Computed values

compound, space group, system, theory, remark, result, experiment
Mn2OS, P21/m, -2.4% biaxial strain in the (100) plane, PBEsol, -, longest O–X distance (X = first-shell neighbor) 2.144 Å; lattice strain Δd/d0 of the (100) planes 2.166 %, -
Mg3PdNi8, P-4m2, -, EAM (force field), -, minimum optical phonon frequency ω_min at the Γ point (imaginary modes negative) 97.96 cm⁻¹, -
Cu2AuCl3, P-3m1, -, PBEsol, -, calculated density 7.013 g cm⁻³; avg. NN distance rNN 2.497 Å; lattice parameter a 3.387 Å; c 10.26 Å; average distance from the Cu site to its 6 nearest neighbors 2.461 Å, -
Ga2TeSe, P-6m2, +0.8% uniaxial strain along [1-100], PBE+D3(BJ), -, strain energy Es 0.371 meV atom⁻¹; stress along the uniaxial loading direction (positive for tension) 0.572 GPa, -
Ti2NiCu, P21/m, +1.5% uniaxial strain along [001], MACE-MPA-0 (machine-learned potential), -, strain energy Es 1.599 meV atom⁻¹; stress along the uniaxial loading direction (positive for tension) 2.429 GPa, -
WTiS2Se2, P-6m2, using the WNbS2Se2 cell parameters, PBE+D3(BJ), -, density of states within about 0.2 eV of the Fermi energy 0.207 states/eV per atom, -
Nb6PtPd, P4/mmm, -, RPBE, -, density of states within about 0.2 eV of the Fermi energy 1.049 states/eV per atom, -
Ga3Al2N2As3, R3m, uniaxially strained by -2.25% along [0001], r2SCAN, -, calculated energy band gap 0.0 eV, -
HfZr2CN2, C2, +1.2% uniaxial strain along [010], PBE, -, lattice parameter a 5.635 Å; lattice constant b 9.916 Å; c 5.636 Å; calculated density 8.967 g cm⁻³; avg. NN distance rNN 2.287 Å; shortest bond length from N to its first coordination sphere 2.273 Å, -
CuSe, P4/nmm, -0.8% uniaxial strain along [110], PBE+D3(BJ), -, lattice parameter a 3.700 Å; c 5.249 Å; calculated density 6.588 g cm⁻³; avg. NN distance rNN 2.425 Å; shortest bond length from Cu to its first coordination sphere 2.425 Å; longest Cu–X distance (X = first-shell neighbor) 2.630 Å, "unstrained CuSe (klockmannite (α), P63/mmc): density = 5.99 g/cm³"
InB2N3, P63/mcm, -, r2SCAN+rVV10, -, reciprocal of the direction-averaged inverse hole effective mass 1.089 mₑ, -
HfSi2CGe2, P3m1, -, revPBE, -, density of states within about 0.2 eV of the Fermi energy 0.121 states/eV per atom, -
FeCo3PdNi3, P-4m2, -, r2SCAN+rVV10, -, total magnetic moment per atom 1.3 μB/atom, -
Sr2RuTiO6, P4/mmm, +1.6% biaxial strain in the (001) plane, TPSS, doubtful, maximum atom-resolved spin moment 0.536 Bohr magnetons, -
MgSnAs2, I-42d, on the lattice of MgGeAs2, HSE06@PBE, -, calculated lowest direct bandgap 1.630 eV, -
Ba2MgF6, P-3m1, -, PBE, -, average volume per atom 17 Å3/atom, -
SnSi2O6, C222, at 2.5 GPa, SevenNet-l3i5 (machine-learned potential), -, average volume per atom 16 Å3/atom, -
ordered Si0.5Ge0.5, P63/mmc, uniaxially strained by +1.2% along [11-20], GFN1-xTB (tight binding), -, strain energy Es 1.076 meV atom⁻¹; stress along the uniaxial loading direction (positive for tension) 1.238 GPa, -
ordered CaBr1.5Cl0.5, Pm, uniaxially strained by +1.2% along [001], PBEsol, -, average volume per atom 31 Å3/atom, -
Ru2CoNi2Si10, R3m, -, r2SCAN, -, average volume per atom 14 Å3/atom, -
chromium(II) iodide, P21, uniaxially strained by -2% along [100], PBE+D3(BJ), -, lattice parameter a 3.791 Å; lattice constant b 13.37 Å; c 4.128 Å; calculated density 5.438 g cm⁻³; avg. NN distance rNN 2.715 Å; shortest bond length from Cr to its first coordination sphere 2.715 Å, unstrained CrI2 (phase not stated): density = 5.2 g/cm³
Na2KIrF6, Fm-3m, -, MS2, -, calculated energy band gap 1.6 eV, -
Al4C2Sn, R3m, -, PBE, -, average volume per atom 16 Å3/atom, -
stage-2 lithiated graphite (LiC12), -, uniaxially strained by +1.2% along [1-100], vdW-DF-C09, doubtful: it includes the strain energy of another functional's geometry, strain energy Es -4.178 meV atom⁻¹, -